Calculated properties

* InGaZnO4 (amorphous), O atom (bonded to 3 In and 1 Ga; 3.10 Å from the defect) at interstitial H (charge -1; as H on metal; nearest metals Ga at 1.8 Å, In at 2.0 Å, Ga at 2.9 Å, In at 2.9 Å and In at 3.0 Å): LAK on r2SCAN geometries (remark: such values missed their lab check; a learned potential made the glass; usually not the lowest form at this charge) ¹⁷O quadrupole coupling C_Q (eQV_zz/h) -1.67 MHz